DFT results

When W-site Ti in WB2 (No. 166) (25% Ti-doped) is calculated with LDA, the density of states within about 0.4 eV of the Fermi level is 0.263 states/eV per atom.
When the (010) Ir2Al8Ge surface (No. 12) (slab thickness = 7.1 Å) is calculated with HSE, the work function is 4.36 eV.
When HfV8Mo3 (No. 156) is calculated with PET-OMat-S (machine-learned potential), the shear modulus (Hill average) is 59.67 GPa, the Young's modulus (Hill average) is 161.5 GPa, the elastic constant C11 is 273.7 GPa, the elastic constant C12 is 140.5 GPa, the elastic constant C13 is 143.3 GPa and the elastic constant C33 is 252.8 GPa.
We ran MACE-MPA-0 (machine-learned potential) on TaMo5Ir6 (Pmm2) and found that its formation energy is -0.33 eV/atom.
We ran PBEsol+DMFT on Nb-site Ta in Nb2O3 (No. 15) (25% Ta-doped) and found that its largest lasting moment of a d shell in the paramagnet is 0.077 μB and its largest instantaneous moment of a d shell is 1.513 μB.
We ran r²SCAN on RbSrSb (No. 129) and found that its elastic constant C33 is 27.39 GPa, its elastic constant C44 is 4.32 GPa, its Poisson's ratio (Hill average) is 0.304, its longitudinal speed of sound in a polycrystal is 2.721 km/s, its transverse speed of sound in a polycrystal is 1.443 km/s and its elastic Debye temperature is 133.9 K.
When Ag-site Pb (site 3 of 3) in Ag3Cu3P2S8 (No. 1) (1 of 6 replaced) is calculated with vdW-DF2, the net spin moment of the cell is 0.998 μB and the largest spin moment on one atom is 0.169 μB.
When a 2D form of In2Ga4Te3S3 (No. 8) (thickness 1 layer) is calculated with vdW-DF-cx (remark: doubtful: it includes the strain energy of another functional's geometry), the formation energy is -0.40 eV/atom.
We ran GW (G0W0@r2SCAN) on Ca-site Ga in cotunnite-type CaF2 (1 of 8 replaced) and found that its calculated gap between filled and empty levels is 4.036 eV.
When In-site Pb in La2InGe2 (No. 127) (1 of 6 replaced) is calculated with N12, the density of states within about 0.4 eV of the Fermi level is 0.529 states/eV per atom.
When the (11-20) surface of CaLaPd4Ga2 (P-6m2) (10.9 Å film) is calculated with TM (remark: doubtful: it includes the strain energy of another functional's geometry), the surface energy is 1.33 J/m2.
When W-site vanadium in Al2WO6 (No. 136) (1 of 4 replaced) is calculated with r²SCAN (remark: doubtful), the substitution energy is 1.89 eV.
We ran GGA-PBEsol on the (001) Pt6Cu5As surface (No. 71) (slab thickness = 17.6 Å) and found that its work function is 5.24 eV.
We ran r²SCAN on the (110) Fe2AlSi surface (No. 123) (slab thickness = 11.8 Å) and found that its surface energy is 1.89 J/m2.
When Ti-site Sb in ramsdellite-type TiO2 (6.25% Sb-doped) is calculated with LDA, the calculated widest gap near the Fermi level is 2.409 eV and the calculated gap between filled and empty levels is 0.000 eV. When undoped TiO2 (phase not stated) is measured, the band gap is 3.01 eV.
We ran SevenNet-0 (machine-learned potential) on a neutral Sb vacancy (site 2 of 4) in Al3PSb2 (P3m1) (36-atom cell, from the pure elements) (remark: doubtful) and found that its formation energy is 2.21 eV.